First-principles data

Al8P6AsSb [Amm2], neutral Sb_i center, 32-atom supercell by HSE => calculated energy separation between the highest filled and lowest empty states 0.000 eV
Ti10Ga6N [P-31m], Sn substituting for Ti (site 1 of 3), 1 in 20 by r²SCAN => a 7.595 Å, unit-cell parameter c 5.270 Å, average bond length at the dopant site (8 nearest neighbors) 2.758 Å, ΔV_atom/V_atom 1.062 %
HgPH3 [P21/m], sheet, 2 layers by rVV10 => energy of cleavage 0.30 J m⁻²
CuZr2As4 [P-4m2], neutral V_As center (site 2 of 3), 28-atom supercell by HSE => density of states within about 0.4 eV of the Fermi energy 0.198 states/eV per atom
CuPt4Nb5 [P4/mmm], neutral V_Cu center, 40-atom supercell by r²SCAN+SOC (remark: doubtful) => density of states within about 0.4 eV of the Fermi energy 0.742 states/eV per atom
Cs2PbF6 [P-3m1], neutral Cs vacancy, 27-atom cell, from the pure elements by r²SCAN+rVV10 => ΔEf 8.35 eV
HgYCsSe3 (1 1 0) surface [Cmcm], d_slab = 4.1 Å by HSE => ionization potential 5.37 eV
NaHSe [Ama2], neutral Na vacancy, 24-atom cell by GGA-PBEsol => total spin magnetic moment of the cell 0.999 Bohr magnetons, maximum spin magnetic moment on a single atom 0.038 Bohr magnetons
Ba5S4Te [Immm] by HSE => calculated energy gap 2.57 eV
Mo5Sc (0 1 0) surface [Cmmm], d_slab = 9.6 Å by r²SCAN+SOC => work function Φ 3.85 eV
WTi5Ge2Si2 [Cmmm] by HSE (remark: doubtful: it includes the strain energy of another functional's geometry) => formation energy -0.39 eV atom⁻¹
Zn3Fe4 [I4/mmm] by WC => magnetic moment 1.19 μ_B/atom